Compound & Space group & Method & Average cobalt spin moment with its induced spin polarisation included [μB] & Average ruthenium spin moment with its induced spin polarisation included [μB] \\
\hline
RuCoO4 & P21/c & r²SCAN & 3.25 & 2.04 \\